First-principles data

According to r2SCAN, Ni0.55Hf0.25Zr0.2 metallic glass (remark: a learned potential made the glass; this method failed its lab check) has a thermal conductivity at 100 K of 1.79 W/(m·K), a thermal conductivity at 150 K of 2.53 W/(m·K), a thermal conductivity at 200 K of 3.23 W/(m·K), a thermal conductivity at 250 K of 3.93 W/(m·K), a thermal conductivity at 400 K of 6.04 W/(m·K) and a thermal conductivity at 500 K of 7.47 W/(m·K).